DFT results

clean Ni(111) surface after uptake of 6.4 S atoms/nm², reaction H2S(g) → S(surface) + H2(g), surface unit cell of 0.62 nm² by r2SCAN+rVV10 (remark: this method missed its lab check; its electronic state is in doubt) => cumulative average reaction energy up to this coverage, starting from zero -1.95 eV
cyclo[C(CH2CH3)CH(O)CHCHCHCH]* → cyclo[C(CH2CH2)CH(O)CHCHCHCH]* + H* on Ru(10-11) by harmonic transition-state theory on rev-vdW-DF2 (remark: this method missed its lab check on barriers) => log10(kf/s⁻¹) at 200 °C 7.5, log10(kf/s⁻¹) at 300 °C 8.3, log10(kf/s⁻¹) at 400 °C 8.8, log10 of the backward rate constant in site⁻¹ s⁻¹ at 300 °C and unit coverages 4.8
diamond cubic silicon, interstitial Al atom, charge +2, spin 1/2, about Td symmetry, nucleus: Si with 4 Si at 2.35 to 2.36 Å, 4.54 Å from the atom with the most spin, mean of 12 alike by DD-PBE0 on HSE06 geometries (remark: the isotropic part lacks core polarization) => ²⁹Si isotropic hyperfine coupling constant -2.65 MHz, b(²⁹Si) (A∥ = a + 2b) -0.94 MHz
monoclinic ZrO2 (P21/c), Sb on Zr's site, charge 0, spin 1/2, about C1 symmetry, nucleus: Zr with 7 O at 2.05 to 2.28 Å, 3.89 Å from the atom with the most spin by HSE06 (remark: this charge is never the stable one) => quadrupole interaction constant eQV_zz/h for zirconium-91 -21.7 MHz, electric field gradient asymmetry parameter 0.36, Voronoi atomic spin population ρ 0.011 electrons, integrated s spin density inside the atomic PAW sphere 0.002 electrons, local p-channel spin population (PAW-sphere projection) 0.001 electrons, Nd↑ − Nd↓ in the atom's PAW sphere 0.009 electrons
isolated Xe⁰–Ir⁰ atom pair, spin treatment: unrestricted, state: lowest found by scalar-relativistic ωB97M-V (remark: unlike r2SCAN's) => difference between the numbers of majority- and minority-spin electrons at 2.6 Å 1
a-In-Ga-O (cation ratio In:Ga = 3:1), O atom (bonded to 4 In; 3.47 Å from the defect) at an O vacancy (charge 0; the missing O was bonded to 2 In and 2 Ga; nearest metals Ga at 1.8 Å, In at 1.9 Å, Ga at 2.2 Å, In at 2.7 Å and Ga at 3.3 Å) by LAK on r2SCAN geometries (remark: such values missed their lab check; a learned potential made the glass; it may ionize in a larger cell; the sign means little, as η is near 1) => C_Q(¹⁷O) 1.19 MHz
MeOH adsorbed on a free monolayer of MoS2, coverage 0.72 per nm², intact by RPBE-D3//r2SCAN+rVV10 (remark: not checked against measurements) => adsorption energy (negative if bound) -0.22 eV
isolated Ga⁰–Bi⁰ atom pair, lowest-energy electronic state found by scalar-relativistic r2SCAN => ε_HOMO(R = 0.8 Å) -2.54 eV, ε_HOMO(R = 0.9 Å) -5.61 eV, ε_HOMO(R = 1 Å) -7.24 eV, ε_HOMO(R = 1.1 Å) -7.22 eV, ε_HOMO(R = 1.2 Å) -6.87 eV, ε_HOMO(R = 1.3 Å) -6.60 eV
interstitial H in amorphous In-Ga-Zn-O with an In:Ga:Zn atomic ratio of 2:1:1, mean value over the sites by HSE06 (remark: a learned potential made the glass; not checked against measurements; the RPA puts such levels lower in energy) => (+1/-1) CTL below the CBM (hydridic H only at charge -1) -1.03 eV
V_O–2F complex near the interface of a-HfO2 on a-In3GaZn2O8, a-In3GaZn2O8 side of interface 1, d = 6.4 Å by r2SCAN (remark: one site in one model; a lower structure may be missing; not checked against measurements) => interstitial-F binding energy (positive if bound) relative to 2 separate F_i 5.4 Å into amorphous In3GaZn2O8, Fermi energy at the a-In3GaZn2O8 VBM 0.01 eV, binding energy (positive if bound) relative to 2 separate atoms of interstitial F 5.4 Å into the amorphous In3GaZn2O8, Fermi level at mid-gap of amorphous In3GaZn2O8 1.62 eV, Eb (positive = bound) vs. 2 isolated interstitial F atoms 5.4 Å into a-In3GaZn2O8, EF at the CBM of a-In3GaZn2O8 1.62 eV
Mo (Im-3m), free-standing 1.1 nm thick (100) film, 7 atomic layers, with 10.1 N atoms/nm² adsorbed in an ordered layer on the top face by RPBE on rescaled r2SCAN geometries (remark: not checked against measurements) => [E(slab + n N) − E(slab) − (n/2) E(N2)]/n without ZPE -1.51 eV
Σ75 (7-51)[11-2] symmetric tilt grain boundary in fluorite CoSi2 by r2SCAN + Landauer transport (remark: this method missed its lab check on pure metals' clean boundaries; a lower structure may exist) => resistance-area product 1.67 fΩ m², R̄ 57.3 %, Landauer–Büttiker conductance per unit area 0.3431 ×10¹⁵ S/m²